Relaxed structures from a DFT study of a Si vacancy near the interface of SiO2 on relaxed Si0.5Ge0.5(001)

They can include metastable forms and reference structures, such as a clean host or a free molecule. Learned potentials proposed many of the starting structures, and made any amorphous part.

A periodic cell (Ge47H4O72Si88, charge +2), relaxed in r2SCAN:
211
Lattice="11.1006 0 0 0 11.1006 0 0.0499 0.6202 30.3851" pbc="T T T"
O 1.787 2.085 0.102
O 10.542 5.486 0.052
Ge 6.724 1.241 0.392
Ge 1.733 7.325 0.387
O 5.19 9.367 0.425
Si 4.775 4.849 0.648
Si 6.662 6.405 0.63
Si 9.576 4.472 0.858
Si 9.63 9.866 0.911
Si 2.65 1.011 1.07
Si 5.816 8.412 1.607
Ge 5.736 3.015 1.831
Si 2.907 5.786 1.803
O 1.667 11.033 1.82
Ge 0.085 8.402 1.896
Si 8.213 0.232 1.977
Ge 10.993 3.077 2.087
Si 8.214 5.719 2.256
Ge 4.029 1.76 2.986
Ge 4.238 7.271 3.14
Si 1.292 10.035 3.123
Si 1.495 4.439 3.219
Si 6.928 9.803 3.228
Ge 9.645 1.575 3.381
Ge 9.663 7.184 3.385
Si 6.959 4.251 3.479
Ge 5.404 0.182 4.442
Si 2.814 8.698 4.487
Si 2.796 3.047 4.604
Ge 11.076 0.147 4.708
Ge 0.008 5.73 4.678
Ge 5.496 5.758 4.663
Si 8.308 8.604 4.731
Si 8.323 2.986 4.842
Ge 6.876 1.501 6.01
Ge 1.439 1.617 6.01
Ge 1.469 7.229 5.955
Si 4.121 9.954 5.992
Si 4.111 4.382 6.053
Si 9.731 4.363 6.119
Ge 6.967 7.122 6.062
Si 9.673 9.92 6.121
Si 2.779 0.187 7.418
Ge 5.536 3.007 7.428
Si 2.758 5.768 7.412
Ge 5.536 8.588 7.408
Si 8.274 0.162 7.459
Ge 0.046 2.996 7.471
Si 8.329 5.727 7.471
Ge 0.015 8.548 7.452
Ge 4.128 1.583 8.84
Ge 9.677 1.58 8.825
Si 6.969 4.347 8.839
Si 1.426 4.393 8.837
Ge 4.131 7.153 8.811
Si 1.437 9.926 8.84
Si 6.942 9.911 8.849
Ge 9.694 7.13 8.858
Si 2.785 3.023 10.222
Si 8.341 2.991 10.229
Ge 5.539 5.727 10.216
Si 2.781 8.545 10.237
Si 8.297 8.549 10.223
Ge 11.105 11.272 10.24
Ge 11.094 5.697 10.254
Ge 5.555 11.283 10.257
Ge 1.434 1.62 11.643
Si 9.683 4.326 11.645
Si 4.136 4.367 11.624
Ge 1.424 7.102 11.635
Ge 6.946 7.136 11.635
Si 4.151 9.898 11.627
Si 9.669 9.893 11.597
Ge 6.995 1.606 11.655
Ge 5.587 3.073 13.028
Si 8.304 5.692 12.996
Ge 11.046 8.498 12.971
Si 2.819 11.277 12.999
Si 8.358 11.257 13.024
Ge 11.115 3.017 13.081
Si 2.764 5.668 13.055
Ge 5.519 8.532 13.065
Si 1.374 9.888 14.261
Ge 4.239 1.597 14.39
Ge 9.683 7.017 14.405
Si 7.015 9.871 14.398
Ge 9.698 1.579 14.452
Si 1.432 4.34 14.539
Si 6.937 4.469 14.486
Ge 4.065 7.1 14.463
Si 2.602 8.521 15.734
Si 8.319 3.048 15.779
Si 8.353 8.476 15.77
Ge 0.063 11.212 15.772
Ge 5.705 11.278 15.799
Si 2.797 2.872 15.859
Ge 0.036 5.754 15.964
Ge 5.523 5.851 15.954
Ge 3.75 10.258 16.847
Si 2.001 0.848 16.961
Si 10.169 9.397 16.959
Si 0.82 7.75 17.146
Si 7.143 1.592 17.163
Si 4.218 4.248 17.192
Ge 9.823 4.141 17.318
Si 6.95 7.325 17.317
H 10.825 3.059 17.742
O 8.38 0.928 18.042
O 7.684 6.186 18.206
O 3.324 5.088 18.328
H 3.964 9.87 18.305
Si 5.467 2.638 18.403
O 6.385 8.408 18.424
O 9.73 9.805 18.494
O 1.831 0.743 18.619
O 4.36 1.483 18.786
O 1.022 7.622 18.798
Si 8.799 5.412 19.081
Si 8.876 10.993 19.186
Si 2.925 1.514 19.543
O 0.921 5.123 19.458
O 2.33 2.992 19.587
Si 2.426 4.572 19.58
O 9.85 6.509 19.665
O 5.957 3.255 19.817
O 7.525 10.383 19.838
Si 0.352 6.584 19.861
Si 6.551 9.096 19.891
O 9.837 0.626 20.277
O 8.053 4.723 20.35
O 5.091 9.561 20.446
Si 6.594 4.264 20.89
O 3.165 0.985 21.032
O 3.019 5.003 21.007
O 7.169 8.073 21.007
O 5.587 5.517 21.075
O 3.813 7.442 21.346
O 0.729 6.867 21.405
Si 4.149 5.904 21.693
Si 4.327 8.92 21.736
Si 10.394 11.327 21.75
O 10.047 9.758 21.938
O 0.883 11.467 22.036
O 3.056 9.791 22.207
O 6.722 3.467 22.276
Si 2.48 11.311 22.264
Si 6.942 8.075 22.619
O 9.571 1.088 22.839
O 5.471 8.729 22.901
Si 0.504 6.683 22.996
O 7.072 6.557 23.164
O 4.072 5.638 23.297
Si 9.66 9.046 23.329
O 10.391 7.636 23.418
O 8.054 8.938 23.413
O 11.117 5.231 23.517
O 2.932 0.819 23.693
Si 6.409 3.098 23.811
O 1.874 6.99 23.807
O 4.938 2.48 24.031
O 9.583 3.337 24.126
Si 9.037 1.841 24.154
O 7.431 1.915 24.228
Si 3.127 6.222 24.486
Si 7.281 5.917 24.639
O 10.218 9.882 24.575
O 6.596 4.45 24.697
Si 10.107 4.734 24.677
Si 3.9 1.505 24.786
O 8.862 5.742 24.946
O 3.97 7.303 25.337
O 9.546 1.12 25.511
O 2.639 5.032 25.483
O 6.6 6.96 25.694
O 4.662 11.523 25.743
O 2.986 2.422 25.77
Si 10.286 10.839 25.835
O 10.881 4.495 26.098
O 0.743 11.095 26.201
Si 5.22 7.552 26.325
Si 3.119 3.857 26.486
O 5.257 9.127 26.697
O 4.641 4.173 26.937
Si 4.555 10.547 27.032
O 9.581 10.121 27.121
O 2.982 10.375 27.409
Si 1.533 11.027 27.604
Si 10.737 4.839 27.659
O 4.995 6.712 27.701
O 2.35 3.788 27.917
O 9.234 5.399 27.911
Si 5.198 5.152 28.082
O 0.633 6.071 28.073
O 6.748 4.717 28.235
O 1.517 1.366 28.304
O 5.242 11.163 28.392
Si 10.215 9.654 28.512
O 0.673 10.078 28.612
O 11.068 3.564 28.662
O 10.18 8.077 28.79
Si 1.434 2.857 28.867
Si 8.012 5.388 28.947
Si 0.211 7.026 29.312
O 4.454 4.958 29.513
H 7.577 2.344 29.583
O 7.521 6.836 29.558
O 9.381 10.409 29.715
Si 5.124 11.396 29.996
O 8.525 4.471 30.205
O 3.649 0.883 30.369
H 2.733 9.062 30.361

A periodic cell (Ge47H4O72Si88, charge +1, net moment 1 μB), relaxed in r2SCAN:
211
Lattice="11.1006 0 0 0 11.1006 0 0.0499 0.6202 30.3851" pbc="T T T"
O 10.445 5.517 0.101
H 2.699 8.378 0.077
Ge 6.693 1.138 0.455
Ge 1.738 7.288 0.53
O 5.09 9.301 0.469
Si 4.725 4.772 0.652
Si 6.601 6.344 0.673
Si 2.27 0.966 0.763
O 0.845 0.136 0.923
Si 9.541 4.418 0.887
Si 10.473 10.426 0.944
Si 5.799 8.37 1.629
Ge 5.567 2.864 1.844
Si 8.434 0.193 1.915
Si 2.894 5.703 1.874
Ge 11.028 2.992 2.031
Ge 0.098 8.411 1.992
Si 8.132 5.61 2.279
Ge 3.748 1.555 2.898
Si 7.029 9.797 3.143
Ge 4.26 7.176 3.189
Si 1.424 4.394 3.259
Ge 9.608 1.613 3.425
Ge 9.611 7.117 3.374
Si 6.861 4.122 3.496
Si 1.174 9.546 3.734
Ge 5.38 0.097 4.369
Si 2.722 2.959 4.595
Ge 5.49 5.664 4.709
Ge 11.069 5.692 4.686
Si 2.934 8.484 4.74
Si 8.284 8.551 4.724
Ge 11.026 0.147 4.794
Si 8.279 2.931 4.886
Ge 6.805 1.453 6.015
Ge 1.421 1.576 6.082
Si 4.059 4.3 6.057
Si 9.689 4.335 6.142
Ge 1.374 7.12 6.078
Ge 6.952 7.076 6.081
Si 4.186 9.923 6.069
Si 9.603 9.861 6.171
Ge 5.498 2.954 7.447
Ge 11.101 2.963 7.498
Si 2.734 5.668 7.467
Si 8.318 5.698 7.496
Ge 5.564 8.534 7.467
Ge 11.081 8.534 7.515
Si 2.781 11.246 7.458
Si 8.215 11.227 7.481
Ge 9.641 1.541 8.842
Si 6.944 4.311 8.847
Ge 4.11 7.104 8.827
Ge 4.112 1.553 8.882
Si 1.385 4.334 8.888
Ge 9.663 7.096 8.902
Si 1.423 9.896 8.875
Si 6.935 9.87 8.906
Si 8.32 2.964 10.241
Ge 5.528 5.689 10.229
Si 2.767 2.983 10.26
Ge 11.074 5.669 10.285
Si 2.77 8.506 10.254
Si 8.296 8.521 10.269
Ge 5.543 11.253 10.287
Ge 11.088 11.25 10.259
Si 4.125 4.341 11.642
Si 4.138 9.867 11.645
Si 9.665 9.873 11.626
Ge 1.413 1.592 11.671
Ge 6.983 1.584 11.675
Si 9.663 4.298 11.666
Ge 1.412 7.074 11.653
Ge 6.929 7.105 11.653
Ge 5.579 3.053 13.043
Si 8.292 5.672 13.012
Ge 11.049 8.483 12.983
Si 8.352 11.243 13.039
Si 2.815 11.258 13.012
Ge 11.105 3.001 13.098
Si 2.758 5.647 13.065
Ge 5.515 8.51 13.076
Si 1.371 9.877 14.269
Ge 4.239 1.578 14.406
Ge 9.684 7.004 14.406
Si 7.01 9.854 14.405
Ge 9.691 1.566 14.465
Si 1.435 4.32 14.547
Si 6.925 4.452 14.501
Ge 4.058 7.084 14.463
Si 2.611 8.517 15.728
Si 8.317 3.037 15.788
Si 8.369 8.474 15.765
Ge 0.069 11.211 15.777
Ge 5.71 11.258 15.813
Si 2.804 2.862 15.876
Ge 0.046 5.749 15.954
Ge 5.513 5.847 15.958
Ge 3.748 10.249 16.859
Si 2.004 0.842 16.973
Si 10.18 9.401 16.963
Si 0.83 7.75 17.118
Si 7.153 1.575 17.17
Si 4.22 4.249 17.211
Ge 9.828 4.149 17.303
Si 6.951 7.334 17.284
H 10.823 3.073 17.759
O 8.398 0.942 18.07
O 7.667 6.199 18.192
O 3.301 5.072 18.34
H 3.946 9.857 18.317
Si 5.486 2.634 18.402
O 6.397 8.45 18.366
O 9.776 9.83 18.504
O 1.833 0.737 18.634
O 4.346 1.514 18.789
O 1.059 7.634 18.766
Si 8.817 5.446 19.039
Si 8.918 11.01 19.207
O 0.903 5.15 19.494
Si 2.917 1.526 19.552
O 2.284 2.991 19.611
Si 2.399 4.572 19.596
O 9.854 6.57 19.597
O 6.058 3.19 19.811
Si 0.352 6.633 19.834
Si 6.57 9.111 19.842
O 7.573 10.374 19.849
O 9.868 0.648 20.309
O 8.103 4.751 20.32
O 5.119 9.609 20.392
Si 6.649 4.269 20.843
O 5.593 5.492 20.936
O 7.145 8.035 20.926
O 3.192 1.003 21.038
O 3.014 5.002 21.016
O 3.846 7.446 21.169
O 0.692 6.993 21.366
Si 4.188 5.926 21.593
Si 4.33 8.913 21.637
Si 10.433 11.383 21.793
O 10.019 9.842 22.02
O 3.049 9.758 22.118
O 0.932 11.469 22.062
O 6.806 3.535 22.255
Si 2.53 11.293 22.259
Si 6.911 8.018 22.536
O 5.447 8.688 22.818
O 9.691 1.21 22.88
Si 0.541 6.792 22.961
O 7.017 6.501 23.074
O 4.194 5.754 23.205
O 8.024 8.845 23.342
O 11.108 5.342 23.435
Si 9.609 9.091 23.382
O 10.523 7.793 23.509
O 3.072 0.726 23.687
O 1.96 7.041 23.693
Si 6.477 3.128 23.773
O 5.007 2.488 23.914
Si 9.115 1.938 24.194
O 7.505 1.96 24.199
O 9.627 3.444 24.172
Si 3.203 6.276 24.383
Si 10.126 4.88 24.636
Si 7.266 5.944 24.58
Si 4.039 1.493 24.735
O 6.628 4.46 24.692
O 9.89 9.949 24.689
O 8.856 5.862 24.85
O 2.71 5.012 25.264
O 3.978 7.335 25.32
O 9.592 1.248 25.576
O 6.594 6.998 25.616
O 3.097 2.416 25.679
O 4.905 11.611 25.714
Si 10.234 10.913 25.896
O 0.743 11.057 26.027
O 10.914 4.773 26.05
Si 3.165 3.889 26.329
Si 5.24 7.588 26.296
O 5.318 9.166 26.648
O 4.642 4.242 26.879
Si 4.665 10.611 26.979
O 3.065 10.527 27.134
O 9.649 10.285 27.277
Si 1.593 11.063 27.401
Si 10.704 5.005 27.629
O 2.264 3.88 27.66
O 5.03 6.751 27.672
O 9.176 5.493 27.883
O 1.431 1.417 28.079
Si 5.187 5.185 28.064
O 0.556 6.229 28.141
O 6.723 4.713 28.234
O 0.921 9.982 28.404
O 5.215 11.132 28.433
O 11.026 3.65 28.506
Si 1.39 2.932 28.619
Si 10.423 9.819 28.613
Si 7.988 5.38 28.961
O 10.191 8.277 29.017
Si 0.158 7.113 29.447
O 4.408 4.993 29.475
H 7.342 2.344 29.57
O 7.468 6.8 29.603
O 9.98 10.812 29.808
Si 5.007 11.336 30.048
O 1.961 2.863 30.156
O 8.538 4.422 30.166
O 3.462 0.728 30.341

A periodic cell (Ge47H4O72Si88), relaxed in r2SCAN:
211
Lattice="11.1006 0 0 0 11.1006 0 0.0499 0.6202 30.3851" pbc="T T T"
Si 1.603 1.146 -0.001
O 10.333 5.644 0.122
O 0.294 0.206 0.312
Ge 6.446 1.168 0.479
Ge 1.683 7.358 0.49
O 4.779 9.446 0.649
Si 4.679 4.791 0.738
Si 6.589 6.387 0.719
Si 10.155 10.328 0.777
Si 9.56 4.444 0.897
O 1.551 2.291 1.145
Si 5.665 8.459 1.663
Si 8.283 0.217 1.864
Si 2.858 5.795 1.9
Ge 5.404 2.836 1.97
Ge 0.107 3.054 2.022
Ge 0.29 8.715 2.028
Si 8.194 5.671 2.32
Si 7.009 9.812 3.186
Ge 3.825 1.315 3.348
Ge 9.682 1.592 3.314
Ge 4.229 7.233 3.253
Ge 9.788 7.228 3.349
Si 1.505 4.449 3.359
Si 1.724 10.171 3.446
Si 6.863 4.159 3.514
Ge 5.55 11.182 4.617
Ge 0.025 0.176 4.727
Si 2.758 2.974 4.738
Ge 5.504 5.702 4.738
Ge 0.04 5.757 4.739
Si 2.902 8.605 4.745
Si 8.362 8.569 4.703
Si 8.373 2.951 4.811
Ge 6.971 1.499 6.088
Si 4.12 4.332 6.133
Si 9.727 4.369 6.135
Ge 7.004 7.112 6.079
Ge 1.476 7.176 6.097
Si 9.71 9.904 6.118
Ge 1.388 1.616 6.152
Si 4.232 9.898 6.16
Si 2.805 0.169 7.484
Ge 5.581 2.97 7.479
Si 2.773 5.708 7.503
Si 8.348 5.714 7.497
Ge 5.616 8.526 7.522
Ge 0.038 8.557 7.506
Si 8.341 11.233 7.508
Ge 11.108 3.012 7.551
Ge 4.156 1.572 8.891
Ge 9.692 1.561 8.897
Si 6.995 4.335 8.883
Si 1.425 4.367 8.916
Ge 4.164 7.107 8.877
Ge 9.707 7.123 8.892
Si 1.457 9.912 8.898
Si 7.003 9.891 8.914
Si 2.805 3 10.274
Si 8.353 2.975 10.278
Ge 5.566 5.691 10.269
Ge 11.1 5.695 10.299
Si 2.808 8.521 10.274
Si 8.341 8.531 10.283
Ge 0.036 11.263 10.295
Ge 5.585 11.264 10.29
Si 9.699 9.885 11.646
Ge 1.456 1.607 11.691
Ge 7.006 1.594 11.696
Si 4.155 4.348 11.671
Si 9.698 4.314 11.689
Ge 1.443 7.089 11.667
Ge 6.97 7.113 11.671
Si 4.176 9.883 11.657
Si 8.314 5.673 13.038
Ge 11.081 8.491 12.999
Si 2.845 11.267 13.029
Ge 0.038 3.011 13.118
Ge 5.599 3.052 13.068
Si 2.775 5.654 13.083
Ge 5.542 8.512 13.081
Si 8.375 11.251 13.056
Si 1.396 9.888 14.282
Ge 4.254 1.588 14.43
Ge 9.715 7.005 14.413
Si 7.03 9.853 14.41
Ge 9.711 1.579 14.479
Si 6.94 4.446 14.525
Ge 4.076 7.094 14.471
Si 1.458 4.326 14.575
Si 2.626 8.521 15.74
Si 8.326 3.03 15.819
Si 8.387 8.467 15.76
Ge 0.081 11.216 15.786
Ge 5.71 11.243 15.81
Si 2.824 2.87 15.912
Ge 0.056 5.744 15.977
Ge 5.505 5.836 15.969
Ge 3.752 10.255 16.872
Si 2.009 0.844 16.986
Si 10.19 9.398 16.96
Si 0.839 7.753 17.117
Si 7.126 1.553 17.162
Ge 9.821 4.161 17.342
Si 4.214 4.266 17.275
Si 6.953 7.318 17.251
H 10.815 3.092 17.82
O 8.33 0.883 18.089
O 7.65 6.209 18.208
O 6.366 8.457 18.293
H 3.95 9.88 18.334
Si 5.496 2.634 18.422
O 3.268 5.054 18.413
O 9.78 9.812 18.506
O 1.827 0.726 18.647
O 4.316 1.564 18.829
O 1.058 7.655 18.769
Si 8.8 5.475 19.068
Si 8.889 10.963 19.211
Si 2.882 1.537 19.576
O 0.864 5.194 19.568
O 9.83 6.618 19.61
O 2.192 2.981 19.651
Si 2.338 4.562 19.653
O 6.19 3.091 19.816
Si 6.534 9.042 19.796
Si 0.326 6.696 19.855
O 7.583 10.268 19.882
O 9.839 0.645 20.285
O 5.088 9.552 20.35
O 8.089 4.801 20.366
O 7.027 7.869 20.823
Si 6.676 4.195 20.875
O 5.511 5.315 20.959
O 3.175 0.994 21.054
O 2.933 4.954 21.095
O 3.858 7.362 21.165
O 0.641 7.153 21.37
Si 4.149 5.841 21.638
Si 4.316 8.85 21.6
Si 10.421 11.383 21.762
O 9.902 9.877 22.002
O 0.923 11.365 22.014
O 3.043 9.705 22.079
Si 2.519 11.234 22.244
O 6.893 3.45 22.278
Si 6.833 7.843 22.436
O 9.787 1.285 22.843
O 5.444 8.638 22.77
O 6.823 6.346 23.032
Si 0.54 6.933 22.968
O 8.047 8.528 23.182
O 11.009 5.499 23.348
O 4.154 5.708 23.254
Si 9.517 9.092 23.346
O 10.67 8.026 23.638
O 3.041 0.653 23.687
O 1.98 7.069 23.668
Si 6.547 3.013 23.789
O 5.138 2.24 23.85
Si 9.257 1.961 24.205
O 9.723 3.481 24.171
O 7.646 1.936 24.273
Si 3.182 6.304 24.415
Si 10.089 4.976 24.57
Si 7.152 5.867 24.552
O 9.356 10.047 24.609
Si 4.033 1.437 24.707
O 6.573 4.358 24.71
O 8.752 5.865 24.744
O 2.663 5.098 25.349
O 3.955 7.384 25.327
O 9.833 1.26 25.547
O 3.15 2.536 25.477
O 6.521 6.935 25.599
O 0.565 10.445 25.817
Si 10.076 10.787 25.812
O 4.737 11.569 25.816
O 10.886 4.991 25.969
Si 3.143 3.9 26.319
Si 5.21 7.574 26.327
O 5.315 9.146 26.713
O 4.59 4.24 26.947
O 2.898 10.195 27.017
Si 4.487 10.51 27.031
Si 1.428 10.802 27.144
O 9.461 10.256 27.213
O 1.318 1.3 27.308
O 2.194 3.716 27.598
Si 10.642 4.929 27.56
O 4.995 6.736 27.698
O 9.138 5.463 27.874
O 10.85 3.409 28.135
Si 5.152 5.177 28.13
Si 1.192 2.621 28.252
O 6.692 4.708 28.279
O 0.597 5.946 28.272
O 0.703 10.123 28.423
Si 10.237 9.681 28.512
O 4.84 11.083 28.523
O 10.257 8.08 28.633
Si 7.974 5.369 28.991
Si 0.163 7.039 29.395
O 4.385 5.002 29.546
H 7.07 2.397 29.588
O 7.441 6.785 29.637
O 9.534 10.321 29.806
Si 4.644 11.431 30.129
O 8.564 4.412 30.181
H 2.791 8.877 30.247
O 3.112 0.953 30.34

A periodic cell (Ge47H4O72Si88, charge -1, net moment 1 μB), relaxed in r2SCAN:
211
Lattice="11.1006 0 0 0 11.1006 0 0.0499 0.6202 30.3851" pbc="T T T"
Si 1.583 1.129 0.004
O 10.332 5.624 0.107
O 0.285 0.18 0.325
Ge 6.446 1.198 0.493
Ge 1.668 7.357 0.514
O 4.78 9.458 0.645
Si 6.584 6.406 0.723
Si 4.696 4.808 0.75
Si 10.142 10.304 0.794
Si 9.55 4.445 0.909
O 1.522 2.309 1.108
Si 5.666 8.477 1.671
Si 8.276 0.217 1.871
Si 2.862 5.794 1.902
Ge 5.439 2.877 2.002
Ge 0.101 3.057 2.034
Ge 0.236 8.666 2.054
Si 8.18 5.674 2.326
Ge 3.822 1.34 3.229
Si 6.996 9.829 3.204
Ge 9.686 1.58 3.323
Ge 4.227 7.238 3.257
Ge 9.756 7.211 3.339
Si 1.515 4.446 3.366
Si 1.677 10.109 3.378
Si 6.883 4.165 3.515
Ge 5.527 0.14 4.585
Ge 0.032 0.14 4.71
Si 2.81 2.969 4.708
Ge 5.506 5.7 4.736
Ge 0.034 5.758 4.731
Si 2.868 8.603 4.73
Si 8.354 8.568 4.705
Si 8.381 2.948 4.818
Ge 6.975 1.485 6.084
Ge 1.408 1.609 6.106
Si 4.113 4.338 6.133
Si 9.737 4.365 6.133
Ge 6.996 7.115 6.078
Ge 1.483 7.162 6.097
Si 4.224 9.912 6.119
Si 9.703 9.91 6.117
Si 2.804 0.167 7.465
Ge 0.027 2.998 7.528
Ge 5.587 2.971 7.467
Si 2.773 5.705 7.512
Si 8.348 5.713 7.49
Ge 5.601 8.539 7.5
Ge 0.038 8.553 7.495
Si 8.339 11.232 7.514
Ge 4.155 1.571 8.876
Ge 9.703 1.56 8.888
Si 6.996 4.333 8.877
Si 1.429 4.354 8.913
Ge 4.16 7.119 8.871
Ge 9.707 7.123 8.884
Si 1.458 9.912 8.886
Si 6.993 9.889 8.908
Si 2.808 2.992 10.272
Si 8.359 2.975 10.27
Ge 5.565 5.694 10.259
Ge 11.099 5.689 10.289
Si 2.807 8.527 10.272
Si 8.336 8.529 10.275
Ge 0.04 11.261 10.289
Ge 5.578 11.263 10.284
Si 9.698 9.884 11.638
Ge 1.461 1.599 11.69
Ge 7.006 1.592 11.686
Si 4.156 4.348 11.664
Si 9.699 4.314 11.685
Ge 1.441 7.087 11.659
Ge 6.97 7.11 11.666
Si 4.172 9.888 11.658
Si 8.314 5.672 13.037
Ge 11.079 8.489 12.992
Si 8.374 11.25 13.05
Si 2.844 11.266 13.037
Ge 0.04 3.008 13.113
Ge 5.601 3.052 13.061
Si 2.775 5.653 13.077
Ge 5.542 8.512 13.076
Si 1.393 9.884 14.282
Ge 4.255 1.59 14.43
Ge 9.714 7.007 14.41
Si 7.029 9.853 14.406
Ge 9.711 1.578 14.474
Si 6.938 4.443 14.522
Ge 4.075 7.094 14.467
Si 1.458 4.325 14.571
Si 2.624 8.517 15.741
Si 8.324 3.026 15.817
Si 8.386 8.468 15.76
Ge 0.079 11.214 15.786
Ge 5.71 11.243 15.809
Si 2.823 2.872 15.913
Ge 0.055 5.746 15.973
Ge 5.504 5.836 15.967
Ge 3.75 10.255 16.87
Si 2.008 0.844 16.985
Si 10.189 9.398 16.961
Si 0.836 7.752 17.118
Si 7.125 1.551 17.162
Si 6.951 7.319 17.248
Ge 9.818 4.162 17.337
Si 4.213 4.267 17.274
H 10.808 3.096 17.828
O 8.325 0.885 18.1
O 7.648 6.217 18.216
O 6.361 8.457 18.294
H 3.944 9.883 18.334
Si 5.495 2.635 18.419
O 3.272 5.054 18.422
O 9.779 9.811 18.51
O 1.826 0.729 18.649
O 4.317 1.564 18.831
O 1.055 7.653 18.774
Si 8.798 5.473 19.066
Si 8.888 10.961 19.215
Si 2.884 1.535 19.576
O 0.864 5.19 19.573
O 9.828 6.612 19.62
O 2.197 2.98 19.665
Si 2.34 4.562 19.658
O 6.184 3.088 19.82
Si 6.531 9.039 19.796
Si 0.325 6.692 19.857
O 7.584 10.262 19.89
O 9.837 0.642 20.292
O 8.085 4.8 20.365
O 5.086 9.553 20.355
O 7.019 7.865 20.825
Si 6.673 4.193 20.876
O 5.507 5.31 20.967
O 3.178 0.99 21.055
O 2.928 4.96 21.102
O 3.862 7.362 21.182
O 0.642 7.148 21.372
Si 4.148 5.839 21.649
Si 4.318 8.853 21.609
Si 10.422 11.382 21.767
O 9.913 9.874 22.006
O 0.925 11.371 22.018
O 3.043 9.706 22.087
Si 2.522 11.238 22.25
O 6.895 3.45 22.28
Si 6.831 7.843 22.438
O 9.784 1.282 22.848
O 5.45 8.649 22.776
O 6.813 6.348 23.037
Si 0.54 6.925 22.97
O 8.055 8.52 23.174
O 11.002 5.493 23.345
O 4.151 5.699 23.264
Si 9.522 9.088 23.349
O 10.674 8.02 23.641
O 3.042 0.658 23.69
O 1.979 7.058 23.672
O 5.14 2.235 23.847
Si 6.545 3.013 23.791
Si 9.257 1.956 24.213
O 9.727 3.475 24.18
O 7.646 1.938 24.277
Si 3.181 6.299 24.427
Si 10.086 4.974 24.574
Si 7.145 5.869 24.557
O 9.353 10.041 24.61
Si 4.035 1.44 24.715
O 6.566 4.358 24.71
O 8.746 5.861 24.736
O 3.955 7.387 25.325
O 2.662 5.099 25.365
O 3.156 2.545 25.477
O 9.828 1.249 25.551
O 6.518 6.939 25.601
O 0.564 10.436 25.813
Si 10.075 10.775 25.818
O 4.74 11.571 25.819
O 10.885 5.004 25.968
Si 3.145 3.9 26.337
Si 5.206 7.578 26.334
O 5.311 9.151 26.714
O 4.592 4.244 26.955
O 2.898 10.204 27.013
Si 4.487 10.518 27.045
Si 1.425 10.806 27.142
O 9.459 10.242 27.213
O 1.306 1.305 27.283
O 2.197 3.703 27.611
Si 10.642 4.937 27.564
O 4.988 6.738 27.698
O 9.138 5.471 27.871
O 10.845 3.41 28.119
Si 5.158 5.18 28.143
Si 1.18 2.61 28.256
O 6.702 4.723 28.267
O 0.604 5.948 28.266
O 0.699 10.131 28.419
Si 10.237 9.678 28.521
O 4.843 11.094 28.527
O 10.269 8.078 28.633
Si 7.978 5.379 28.998
Si 0.173 7.035 29.404
H 7.082 2.376 29.581
O 4.399 5.001 29.556
O 7.444 6.795 29.637
O 9.524 10.323 29.803
Si 4.641 11.451 30.144
O 8.564 4.412 30.178
O 3.097 0.952 30.313
H 2.754 8.904 30.276
